[r2SCAN+U] Sr10Mn7Re8O44 (P-3) (remark: the magnetic order is undecided): highest magnetic moment on any atom = 4.22 Bohr magnetons, μ_0M_s = 0.08 T, Fermi-level spin polarization magnitude = 100 %
[DFT-r2SCAN] BaThAt6 (R3, no. 146): density = 5.98 g/cc, formation energy with respect to competing phases = 27 meV per atom